First-principles data

DFT-PBEsol predicts that a Si_Ga center in CuAu-I ordered In0.5Ga0.5As (1 out of 8) (remark: doubtful) has a substitution energy of 1.2 eV. DFT-r2SCAN predicts that a Sb_Te center in ordered Hf0.5Zr0.5Se1.5Te0.5 (space group P3m1, #156) (1 out of 4) (remark: doubtful: it includes the strain energy of another functional's geometry) has a substitution energy of 1.6 eV. r2SCAN+D3(BJ) predicts that an As_S center (site 1 of 3) in hafnium zirconium sulfide (Hf2ZrS6) (space group P-3m1, #164) (1 out of 24) has a substitution energy of 3.0 eV. MACE-MPA-0 (machine-learned potential) predicts that an Y_V center in vanadium titanium silicide (VTiSi2) (space group Cmmm, #65) (1 out of 8) has a substitution energy of -1.7 eV.